Calculated properties

[N12] Hf2ZnGa (Amm2, No. 38): density of states within about 0.2 eV of the Fermi energy = 0.712 states/eV per atom, mean carrier speed at the Fermi energy = 4.233 10⁵ m/s